According to r2SCAN+D4, AlSe (aluminum monoselenide) [Pnnm] has a computed E$_{g}$ (direct) of 1.940 eV.

According to DFT-PBEsol, MoV$_{2}$O$_{8}$ [Cmm2] (remark: without LO-TO splitting) has a highest-frequency Γ mode without LO–TO splitting of 970 1/cm.

At the DFT (LDA) level, ZnIrLa [P$\bar{6}$m2] (+2.4% [1$\bar{1}$00] uniaxial strain) shows a density of electronic states g(E) within roughly 0.2 eV on either side of the Fermi level of 0.475 states/eV per atom, a Fermi velocity averaged over the Fermi surface of 4.134 10⁵ m/s, an energy relative to the unstrained structure of 0.071 meV per atom and a uniaxial tensile stress (negative in compression) of -0.334 GPa.

According to DFT (LDA), Zr5S2Se6Te2 [P3m1] (remark: doubtful: it includes the strain energy of another functional's geometry) has a formation energy per atom of -1.28 eV/atom.

At the DFT-HSE06 level, InGa3Al2As6 [P3m1] shows a computed E$_{g}$ (direct) of 1.045 eV.

At the DFT-HSE06 level, PbCa$_{2}$Se$_{3}$ [P$\bar{3}$m1] shows a conduction-band effective mass of 0.25 m0.

At the DFT-HSE06 level, MnAgO$_{2}$ [C2/m] ((100) biaxial strain, ε = +1%) (remark: not the ground state; without LO-TO splitting) shows a highest-frequency Γ mode without LO–TO splitting of 664 1/cm.

According to PET-OMat-S (machine-learned potential), Al$_{6}$PAs$_{4}$Sb [P3m1] has a bulk modulus B$_{0}$ of 65 GPa.